CsNa2TaSe4 [I-42m, no. 121] by WC -> calculated bandgap energy 2.00 eV